Computed values

Q: What does HSE06 on r²SCAN geometries give for a Ga atom (bonded to 5 O at 1.83 to 2.18 Å) in low-density amorphous structure of InGaZnO<sub>4</sub> at 5.53 grams per cubic centimetre (defect-free, melt-quenched sample 2) (remark: such values missed their lab check; a learned potential made the glass)?
A: The C_Q(⁷¹Ga) is 21.6 MHz.

Task: estimate the optB88-vdW//r²SCAN+rVV10 result for the reaction N-H* + MoO2Br2 → N-MoOBr2(OH)* on AlN(0001), with NH2 on three in four of the top Al atoms and NH3 on the rest (1.00 nm² cell) (remark: r2SCAN+rVV10 missed its lab check on barriers; a lower path may exist; a proton moves first, over the path's highest saddle; other bonds change too; the polar slab has an unscreened field).
Answer: transition-state energy (relative to the separated reactants, after a proton's move) -0.52 eV

Task: estimate the PBEsol result for the polar Pca2₁ phase of Hf<sub>0.5</sub>Zr<sub>0.5</sub>O<sub>2</sub> with 3.12 cat.% Mg and compensating vacancies on 1.56% of O sites ((001)-oriented film at -2% biaxial strain, single Zr<sub>16</sub>Hf<sub>15</sub>MgO<sub>63</sub> special quasirandom structure) (remark: not checked against measurements).
Answer: mean static relative permittivity at constant strain 22.8, static relative permittivity ε<sub>r</sub> along the film normal at constant strain 24.9, tr(ε<sub>∞</sub>)/3 5.26, ε<sub>aa</sub>(0) at fixed strain, a being the long axis 19.7, ε<sub>22</sub>^S (static) 23.7 and static dielectric tensor component ε<sub>33</sub> at fixed strain, with 3 along the polar axis c 24.9

Q: What does r2SCAN give for an O atom (bonded to 3 Ga; 3.63 Å from the defect) at interstitial H (charge -1; as a hydroxyl; nearest metals Ga at 2.6 Å, Zn at 2.7 Å, Ga at 3.1 Å, Ga at 3.2 Å and Ga at 3.3 Å) in Ga-Zn-O in the amorphous phase (Ga:Zn at. ratio 5:1) (remark: not checked against measurements; a learned potential made the glass; metals trap two of the electrons, and in HSE06 such forms are almost never as stable as charge +1; includes a lasting rearrangement of the glass; without the cell's charged background, about 0.2 eV higher per unit of positive charge; with the core hole its sign may differ)?
A: The O 1s binding energy shift in the initial-state approximation, relative to the O mean in the pristine film is 0.65 eV and the initial-state contribution to the O 1s binding energy shift, referenced to the same atom with no defect present is -0.01 eV.

Q: What does rev-vdW-DF2 give for rhombohedral aluminum hydride (No. 167)?
A: The energy difference E(Fd-3m) − E(this phase) is 0.024 eV atom⁻¹ and the energy difference E(Cmcm) − E(this phase) is 0.012 eV atom⁻¹.

Task: estimate the PBE0-D3(BJ)//ωB97X-D3(BJ) result for the reaction PH(SiH<sub>3</sub>)(g) + e⁻ → P(SiH<sub>3</sub>)⁺(g, rearranged) + H⁻(g) + e⁻ (remark: not checked against measurements).
Answer: thermodynamic threshold energy at 0 K 10.63 eV

Task: estimate the ωB97X-D3(BJ) result for gaseous Zr(iPr)Cl3⁺ (doublet, cation of: trichloro(isopropyl)zirconium).
Answer: energy of zero-point vibrations 2.585 eV

Q: What does a collision-limit estimate on r²SCAN-D4//PBE0-D3(BJ) give for the gas-phase reaction CF2 → CF + F (remark: not checked against measurements)?
A: The log10 of the upper-bound first-order rate constant (s⁻¹) in the high-pressure limit at 200 °C is -39.7, the log10 of the upper-bound first-order rate constant (s⁻¹) in the high-pressure limit at 300 °C is -29.8 and the log10 of the upper-bound first-order rate constant (s⁻¹) in the high-pressure limit at 400 °C is -22.9.

Task: estimate the rev-vdW-DF2 result for SiBr2Cl adsorbed on Si-terminated TaSi2(10-12) (remark: this method missed its lab check; some starts fell apart, so it may be short-lived).
Answer: formation energy relative to HCl(g), SiH<sub>4</sub>(g), HBr(g) and H<sub>2</sub>(g) -3.42 eV

Q: What does r2SCAN give for bulk Si (Fd-3m) containing Sn_Si defects at a site fraction of 1.85% (9.2×10²⁰ cm⁻³) (periodic dopants in the neutral charge state, lattice vectors of the r2SCAN-relaxed undoped host, spin-orbit effects omitted) (remark: not checked against measurements)?
A: The cell volume times rms matrix element of the dopant potential between conduction states separated by 1.09 Å⁻¹ and lying 0.14 eV from the band edge is 7 eV Å³.

Q: What does B2GP-PLYP-D3(BJ)//ωB97X-D3(BJ) give for the gas-phase dissociative ionization e⁻ + In(EtCp)Me2 → InMe2 + EtCp⁺ + 2 e⁻ (remark: not checked against measurements; a ground state's spin is unsure)?
A: The thermodynamic threshold energy at 0 K is 10.48 eV.

Task: estimate the PBEsol result for cubic platinum (No. 225) (under (111)[-1-12] shear, all other stress components relaxed) (remark: the same calculation in r2SCAN missed its lab check; sensitive to the electronic smearing; in r2SCAN an instability sets in before the peak).
Answer: ideal shear strength (first maximum of the true stress) 6.25 GPa

Q: What does harmonic transition-state theory on RPBE//rev-vdW-DF2 give for the reaction AlCpI2* → AlI2* + (Cp)* on Al/Rh-terminated RhAl(110) (remark: a pose with a barely broken bond is lower; close to its periodic image, so may depend on the cell's size; the barrier may be far too high, as the path may not begin at the reactant's lowest pose; only an estimate, as no saddle converged)?
A: The log10 k<sub>b</sub> (s⁻¹ per site, unit coverages) at 300 °C is 0.4.

Q: What does HSE06 give for the Zn<sub>Sn</sub> defect in rutile tin dioxide (No. 136) (remark: the host's gap may be too narrow)?
A: The E(−/+) - E<sub>VBM</sub> is 1.07 eV, the E<sub>CBM</sub> - E(−/+) is 1.79 eV, the E(2−/−) - E<sub>VBM</sub> is 1.10 eV and the E<sub>CBM</sub> - E(2−/−) is 1.76 eV.

Task: estimate the RPBE//rev-vdW-DF2 result for the reaction SiF3N(CH3)2* → SiF2N(CH3)2* + F* on Si-terminated tetragonal MoSi2(112) (remark: not checked against measurements).
Answer: reaction energy for separately adsorbed reactants and products -0.95 eV

Task: estimate the HSE06 (partly with r²SCAN force constants) + T-matrix and Boltzmann transport result for the Gd<sub>Si</sub> defect in 3C-silicon carbide (q = -1, defect density 1×10²⁰ cm⁻³, without phonon-carrier scattering) (remark: the same calculation in r2SCAN missed its lab check on dopants that give free carriers; the defect's scattering is probably a little low; from a small supercell, whose images affect the defect strongly).
Answer: mean phonon relaxation rate due to defect scattering at 2 THz 5.4 ns⁻¹, mean phonon relaxation rate due to defect scattering at 3 THz 610 ns⁻¹, mean phonon relaxation rate due to defect scattering at 4 THz 180 ns⁻¹, mean phonon relaxation rate due to defect scattering at 6 THz 73 ns⁻¹, mean phonon relaxation rate due to defect scattering at 8 THz 100 ns⁻¹ and mean phonon relaxation rate due to defect scattering at 12 THz 75 ns⁻¹

Task: estimate the BEEF-vdW on rev-vdW-DF2 geometries result for an ordered monolayer of the aminosilane C6H17NSi (O-H* + R-SiMe2(NMe2) → O-SiMe2R* + HNMe2, R = ethyl) on hydroxylated α-Al<sub>2</sub>O<sub>3</sub>(0001) (15.3 bridging OH/nm²) (remark: not checked against measurements; a small difference, which magnifies errors).
Answer: incremental reaction energy per added molecule (2.04 → 2.56 nm⁻², negative if exothermic) -0.1 eV and incremental reaction energy per added molecule (2.56 → 3.41 nm⁻², negative if exothermic) 3.9 eV

Task: estimate the LDA result for HfO<sub>2</sub> in the antipolar Pbca structure, dual-substituted on the cation sublattice with 3.12% Sc and 3.12% Ta (relaxed lattice parameters and positions (zero stress), one Hf<sub>30</sub>ScTaO<sub>64</sub> SQS, no configurational averaging) (remark: not checked against measurements).
Answer: E − E_Pca2_1 -18.6 meV per formula unit

Task: estimate the r²SCAN-D4/SMD//B3LYP-D4 result for the aqueous cleavage of the Si-O bond of Si(OH)F2-OSi(OH)3 (a cluster model of SiO2) by OH⁻ (3 further explicit waters, etchant at 1 mol/L, associative path) (remark: this method missed its lab check; the change with temperature is unreliable).
Answer: log10 of the per-bond transition state theory rate in s⁻¹ at 80 °C in 1 M etchant 5.3

Q: What does r2SCAN give for V_In with added H near the a-HfO<sub>2</sub>/a-In<sub>2</sub>O<sub>3</sub> interface (a-In<sub>2</sub>O<sub>3</sub> side of interface 1, d = 3.0 Å) (remark: one site in one model; includes a wider rearrangement of the stack; not checked against measurements)?
A: The binding energy (positive if bound) relative to interstitial H 4.9 Å into the amorphous In<sub>2</sub>O<sub>3</sub>, Fermi level at the VBM of amorphous In<sub>2</sub>O<sub>3</sub> is -0.15 eV, the H dissociation energy to interstitial H 4.9 Å into a-In<sub>2</sub>O<sub>3</sub>, E<sub>F</sub> at mid-gap of a-In<sub>2</sub>O<sub>3</sub> is 1.02 eV and the binding energy versus interstitial H 4.9 Å into amorphous In<sub>2</sub>O<sub>3</sub>, positive if bound, n-type limit with E<sub>F</sub> at the a-In<sub>2</sub>O<sub>3</sub> CBM is 2.38 eV.

Task: estimate the r2SCAN result for Co migration by the vacancy mechanism in ZrN (Fm-3m) (on Zr's site, paired with a vacancy of Zr) (remark: this method missed its lab check).
Answer: activation energy of diffusion at a fixed vacancy concentration 3.03 eV

Task: estimate the B2GP-PLYP-D3(BJ)//ωB97X-D3(BJ) result for the gas-phase dissociative ionization e⁻ + MoOCl2 → MoCl2 + O⁺ + 2 e⁻ (remark: not checked against measurements).
Answer: thermodynamic threshold energy at 0 K 20.54 eV

Q: What does rev-vdW-DF2 give for WO<sub>2</sub>Br<sub>2</sub> on the (110) surface of tungsten (remark: this method missed its lab check; a bond is so stretched that an adsorbate may be little more than its pieces)?
A: The binding energy to the surface (negative if bound) is -4.77 eV and the formation energy taking W(s), HBr(g), H<sub>2</sub>O(g) and H<sub>2</sub>(g) as the reference states is -5.63 eV.

Task: estimate the HSE06 on r²SCAN geometries result for an O atom (bonded to 1 In and 3 Zn at 1.94 to 2.12 Å) (the 3rd highest in coupling of 3 such) in In-Zn-O in the amorphous phase (In:Zn at. ratio 1:2) (defect-free, melt-quenched sample 1) (remark: such values missed their lab check; a learned potential made the glass).
Answer: ¹⁷O C_Q -2.25 MHz

Q: What does HSE06 on r²SCAN geometries give for an In atom (bonded to 5 O and 1 H; to 6 O without the defect; 2.05 Å from the defect) at an O vacancy holding one H (charge +1; as H on metal; the missing O was bonded to 3 In and 1 Zn; nearest metals Zn at 1.8 Å, In at 2.2 Å, In at 2.3 Å, In at 2.5 Å and In at 3.6 Å) in amorphous InGaZnO_x (In/Ga/Zn molar ratio 5/1/3) (remark: such values missed their lab check, which had only other elements; a learned potential made the glass)?
A: The ¹¹⁵In quadrupolar coupling constant C_Q is -241 MHz.

Task: estimate the PBE0-D3(BJ) result for the gas-phase reaction TaMe5 → TaMe4 + Me.
Answer: length of the Ta-C bond to the dissociating ligand before dissociation 2.164 Å, total Mayer-Wiberg bond order to the leaving ligand 0.89, relaxed force constant of the dissociating bond 193 N/m, QTAIM charge of the leaving ligand in the reactant -0.47 e and vertical electronic dissociation energy (unrelaxed fragments) 336 kJ/mol

Task: estimate the PBEsol ΔSCF on r²SCAN+rVV10 geometries result for a C atom (bonded to 3 H and C; 2.5 Å above the adsorbate-free surface's top heavy atom) of intact adsorbed acetone on bare C54-TiSi2(001) (coverage 0.64 per nm²) (remark: its lab check passed, but had no case like this; the thin slab distorts; the surface is metastable, as it has a lower form).
Answer: C 1s core-level binding energy (CLBE, Fermi-level reference, aligned to one measured peak) 285.24 eV

Q: What does HSE06 give for an adatom of H on the S face on free-standing monolayer MoSSe (Janus 2H) (remark: not checked against measurements)?
A: The binding energy of the free neutral atom to the sheet (positive if bound) is 0.75 eV.

Task: estimate the rev-vdW-DF2 result for the reaction OBO* → BO* + O* on Mo(110) (remark: this method missed its lab check).
Answer: activation barrier relative to the adsorbed reactant 0.56 eV

Q: What does rev-vdW-DF2 give for the band of the C-H stretch of CH3 bonded to three Ru (one mode per cell) at the reacting site before the step Me* + H* → CH4 (earlier: CH4 dissociates at a bond to H) on bare Ru(0001) (1.0 nm² cell) (remark: not checked against measurements)?
A: The integrated IR absorption intensity per cell, polarised along the surface normal is 0.1 km/mol.

Q: What does ωB97M-V//r²SCAN+rVV10 give for the reaction Ti(Me2amd)* + H(Me2amd)(g) → Ti(Me2amd)2* + H* (on O) (Me2amd = N,N'-dimethylacetamidinate) at a top Ti atom (originally bonded to 5 O) on bare anatase TiO2(101) (1.55 nm² cell) (remark: not checked against measurements; a state may be metastable)?
A: The energy change on ligand uptake is -0.58 eV.

Task: estimate the ωB97M-V//ωB97X-D3(BJ) result for gas-phase dissociative attachment (e + Ru(CO)<sub>3</sub>(PF<sub>3</sub>) → CO + Ru(CO)<sub>2</sub>(PF<sub>3</sub>)⁻) (remark: not checked against measurements).
Answer: thermodynamic threshold energy at 0 K -0.22 eV